{"compound": "Na3BO3", "space_group": "P2_1/c, monoclinic", "method": "r2SCAN", "hole mass (normal to the bc plane) [m_e]": 5.0, "hole mass (along c) [m_e]": 23, "hole mass (along b) [m_e]": 24}
{"compound": "C13H8ClNO4", "space_group": "Cc, monoclinic", "method": "r2SCAN+rVV10", "hole mass (along b) [m_e]": 4.0, "hole mass (at 3° from a) [m_e]": 8.8}
{"compound": "La2MgMnO6", "space_group": "C2/m, monoclinic", "method": "r2SCAN+U", "hole mass (along b) [m_e]": 1.9, "hole mass (at 11° from a) [m_e]": 5.6, "hole mass (at 11° from the normal to the ab plane) [m_e]": 7.4}
{"compound": "BaDy2CoO5", "space_group": "Immm, orthorhombic", "method": "r2SCAN+U", "hole mass (along a) [m_e]": 2.1, "hole mass (along c) [m_e]": 10, "hole mass (along b) [m_e]": 22}